Computed values

Q: What does a mean-field microkinetic model on optB88-vdW//rev-vdW-DF2 (worse than guessing on published processes) give for the MoCp(CO)2(NO)/purge/O2/purge sequence for thermal ALD of Mo on Mo(111) (doses: 10 Pa for 2 s then 100 Pa for 10 s, with 5 s purges) (remark: this model missed its lab check; the growth of metal is probably false, as such processes give oxides; the precursor already loosens a ligand as it lands; the model has no sink for the precursor's carbon, so any that stays limits growth; saturation is unsure, as dense layers rebuild the surface; self-limited growth, with solid MoO2 favoured)?
A: The net Mo loading per cycle at T = 300 °C is 5.6 atoms/nm².

Task: estimate the result of a mean-field microkinetic model on rev-vdW-DF2 (worse than guessing on published processes) for Mo5Si3 thermal ALD with alternating MoO2Cl2 and Si3H8 pulses, MoO2Cl2 first, on Si-terminated Mo5Si3(110) (doses: 10 Pa for 2 s then 100 Pa for 10 s, with 5 s purges) (remark: this model missed its lab check; some by-products' volatility is assumed; saturation is unsure, as dense layers rebuild the surface; no growth of Mo5Si3, with solid SiO2 favoured; that may be false, as this functional puts deposition too far uphill).
Answer: net Mo loading per cycle at T = 400 °C 0.00 atoms/nm² and net Si loading per cycle at T = 400 °C 0.00 atoms/nm²